Calculated properties

According to r2SCAN+rVV10 shifted to the HSE06 gap, C14H20O3 (P-1) has a direct absorption edge (α = 1 μm⁻¹) of 5.18 eV, a calculated excess of the optical onset over the energy gap of 0.05 eV, a direct absorption edge (α = 10 μm⁻¹) of 6.10 eV, an α_direct at λ = 589 nm of 0.00 per μm and a limiting efficiency of a 0.5-micrometre-thick solar cell based on the direct absorption spectrum of 0.0 %. At the r2SCAN+rVV10 shifted to the HSE06 gap level, ordered GeI0.5Br1.5 (C2/m, no. 12) shows a direct absorption edge (α = 1 μm⁻¹) of 3.03 eV, a calculated excess of the optical onset over the energy gap of 0.29 eV, a direct absorption edge (α = 10 μm⁻¹) of 3.62 eV, an α_direct at λ = 589 nm of 0.00 per μm and a limiting efficiency of a 0.5-micrometre-thick solar cell based on the direct absorption spectrum of 4.8 %.